Calculated properties

## Al$_2$B$_4$SbPAs$_4$ (Cm, no. 8)
PET-OMAD-S (machine-learned potential) results
K$_0$: 100 GPa

## CaMgAgGaSe$_4$ (I-4, no. 82)
PBEsol results
K$_0$: 48 GPa